Simulation summary

optB88-vdW gives a (001)-cut slab of Mg2Ag (≈10-Å-thick layer) a DOS near EF (about ±0.2 eV) of 0.328 states/eV per atom.
LDA gives a 2D form of rhombohedral MnBi2P2I2 (space group R-3m, No. 166) (1-layer) (remark: doubtful) a DOS near EF (about ±0.2 eV) of 0.181 states/eV per atom and a spin polarization near the Fermi level of -16.19 %.
PBE gives rhombohedral NbSSe (space group R3m, No. 160) a DOS near EF (about ±0.2 eV) of 0.885 states/eV per atom and an average Fermi velocity of 2.336 10⁵ m/s.
AM05 predicts that tetragonal calcium copper oxychloride (space group I4/mmm, No. 139) has a DOS near EF (about ±0.2 eV) of 0.124 states/eV per atom.
PBEsol gives cubic cadmium oxide (space group Fm-3m, No. 225) a DOS near EF (about ±0.2 eV) of 0.238 states/eV per atom and an average Fermi velocity of 2.279 10⁵ m/s.
optB88-vdW gives a sheet of TiZrNTe2 (space group R3m) (2 layers) a DOS near EF (about ±0.2 eV) of 0.411 states/eV per atom.
LDA predicts that tetragonal copper(II) selenide (space group P4/nmm, No. 129) has a DOS near EF (about ±0.2 eV) of 0.670 states/eV per atom.
PBEsol predicts that a rhombohedral LiMoC2(11-20) slab (space group R-3m, No. 166) (t_film = 6.1 Å) has a DOS near EF (about ±0.2 eV) of 0.294 states/eV per atom.
PBE gives the (111) surface of L12 Pt3Ni (space group Pm-3m) (4.5 Å film) (remark: not the ground state) a DOS near EF (about ±0.2 eV) of 1.850 states/eV per atom, a spin polarization near the Fermi level of -48.35 % and a maximum atom-resolved spin moment of 0.889 μ_B.
PBEsol predicts that a (001)-cut slab of AgCuSn (thickness of about 13 Å, with substitution of the outermost Sn by Pd) (remark: doubtful) has a DOS near EF (about ±0.2 eV) of 0.277 states/eV per atom.
LDA predicts that a (110) film of NiAl (about 8 Å thick) has a DOS near EF (about ±0.2 eV) of 0.499 states/eV per atom.
PBE predicts that a hcp aluminum(10-10) slab (space group P6_3/mmc, No. 194) (t_film = 12.3 Å) has a DOS near EF (about ±0.2 eV) of 0.432 states/eV per atom.
r²SCAN+D3(BJ) gives a monoclinic Ti3MoSi2C6(100) slab (space group C2, No. 5) (t_film = 14.5 Å) a DOS near EF (about ±0.2 eV) of 0.294 states/eV per atom.
RPBE predicts that a tetragonal AgCoAl(100) slab (space group I4mm, No. 107) (t_film = 8.7 Å) has a DOS near EF (about ±0.2 eV) of 0.892 states/eV per atom.
PBEsol gives a hexagonal AgAl(11-20) slab (space group P-6m2, No. 187) (t_film = 5.9 Å) (remark: doubtful) a DOS near EF (about ±0.2 eV) of 0.316 states/eV per atom.
RPBE gives a B27 titanium monosilicide(001) slab (t_film = 9.9 Å) a DOS near EF (about ±0.2 eV) of 0.831 states/eV per atom.
PBEsol gives the (10-10) surface of CoNi (space group R-3m) (4.2 Å film) a DOS near EF (about ±0.2 eV) of 1.406 states/eV per atom, a spin polarization near the Fermi level of -77.69 % and a maximum atom-resolved spin moment of 1.833 μ_B.
PBE gives a (100)-cut slab of iridium oxide (thickness of about 11 Å, with substitution of the outermost O by Se) a DOS near EF (about ±0.2 eV) of 0.701 states/eV per atom.
PBEsol gives rhombohedral Si2CGe (space group R3m, No. 160) a DOS near EF (about ±0.2 eV) of 0.240 states/eV per atom and an average Fermi velocity of 8.315 10⁵ m/s.
r2SCAN predicts that the (10-10) surface of Nb2N3 (space group P-3m1) (5.2 Å film) (remark: doubtful) has a DOS near EF (about ±0.2 eV) of 0.132 states/eV per atom.
LDA gives a trigonal WCoAl(0001) slab (space group P3_112, No. 151) (t_film = 10.7 Å) a DOS near EF (about ±0.2 eV) of 0.632 states/eV per atom.
PBE+D3(BJ) predicts that a 2D form of rhombohedral niobium disulfide (space group R-3m, No. 166) (1-layer) has a DOS near EF (about ±0.2 eV) of 0.597 states/eV per atom.
LDA gives a CrB-type nickel monoboride(001) slab (t_film = 10.4 Å) a DOS near EF (about ±0.2 eV) of 0.279 states/eV per atom.
SCAN predicts that a (001) film of Ta (about 10 Å thick) has a DOS near EF (about ±0.2 eV) of 0.810 states/eV per atom.
LDA predicts that a 2D form of monoclinic NbMoSe4 (space group Cm, No. 8) (2-layer stack) has a DOS near EF (about ±0.2 eV) of 0.634 states/eV per atom.
LDA gives Ir2P (space group Fm-3m) a DOS near EF (about ±0.2 eV) of 0.310 states/eV per atom and an average Fermi velocity of 9.650 10⁵ m/s.
optB88-vdW predicts that a WC-type niobium nitride(11-20) slab (t_film = 7.3 Å) has a DOS near EF (about ±0.2 eV) of 0.576 states/eV per atom.
PW91 predicts that tetragonal Sr2HfRuO6 (space group I4/m, No. 87) has a DOS near EF (about ±0.2 eV) of 0.263 states/eV per atom, a spin polarization near the Fermi level of -98.27 % and a maximum atom-resolved spin moment of 1.352 μ_B.
PBEsol gives the (100) surface of VIr3 (space group I4/mmm) (7.6 Å film) a DOS near EF (about ±0.2 eV) of 0.967 states/eV per atom.
r2SCAN predicts that a hexagonal hafnium nitride(10-10) slab (space group P6_3/mmc, No. 194) (t_film = 10.9 Å) has a DOS near EF (about ±0.2 eV) of 0.364 states/eV per atom.
WC predicts that a tetragonal LaPd2Ge2(100) slab (space group I4/mmm, No. 139) (t_film = 4.4 Å) has a DOS near EF (about ±0.2 eV) of 0.847 states/eV per atom.
PBEsol gives a cubic CoCu2(110) slab (space group Fm-3m, No. 225) (t_film = 9.8 Å) a DOS near EF (about ±0.2 eV) of 1.615 states/eV per atom, a spin polarization near the Fermi level of -83.94 % and a maximum atom-resolved spin moment of 1.852 μ_B.